* ferroelectric orthorhombic hafnium(IV) oxide, substitutional Al impurity at the Hf site neighboring a H interstitial, charge +1, spin 1/2, about C1 symmetry, nucleus: Hf with 7 O at 2.04 to 2.23 Å, 2.04 Å from the atom with the most spin: r2SCAN on HSE06 geometries (remark: a lower, rearranged state exists; the electron may be partly the host's own; the isotropic part lacks core polarization) Hf-177 isotropic HFCC -24.3 MHz, axial part (A∥ − A_iso)/2 of the ¹⁷⁷Hf hyperfine tensor 0.55 MHz